## B4 zinc(II) oxide, pair made of Li on the Zn site and interstitial Li, charge 0, atom: Li with 3 O at 1.81 to 1.96 Å, 1 Li at 2.07 Å and 4 Zn at 2.58 to 2.67 Å, part of the defect
r2SCAN results
Bader charge of Li (ground state): 0.84 e

## zirconium boride (ZrB2) (P6/mmm), diffusion of interstitial Li
r2SCAN results
Bader charge of Li (at the transition state): 0.74 e
magnetic moment of Li (at the transition state): 0 μB
relaxation volume (at the transition state): 9.1 Å³
shortest Li-Zr distance (at the transition state): 1.91 Å
shortest Li-B distance (at the transition state): 2.03 Å

## niobium mononitride (NbN) (P-6m2), diffusion of interstitial Li
r2SCAN results
Bader charge of Li (in the lowest state): 0.76 e
magnetic moment of Li (in the lowest state): 0 μB
relaxation volume (in the lowest state): 6.3 Å³
shortest Li-N distance (in the lowest state): 1.75 Å

## titanium diboride (TiB2) (P6/mmm), Li on the Ti site
r2SCAN results
Bader charge of Li: 0.87 e
magnetic moment of Li: 0 μB
relaxation volume: -0.4 Å³
shortest Li-B distance: 2.37 Å
shortest Li-Ti distance: 3.01 Å

## wurtzite aluminium nitride (P63mc), pair made of Li on the Al site and Si on the Al site, charge -1, atom: Li with 4 N at 2.00 to 2.10 Å, part of the defect
r2SCAN results
Bader charge of Li (ground state): 0.83 e

## divanadium nitride (V2N) (P-31m), Li on the vanadium site
r2SCAN results
Bader charge of Li: 0.85 e
magnetic moment of Li: 0 μB
relaxation volume: -0.6 Å³
shortest Li-N distance: 1.99 Å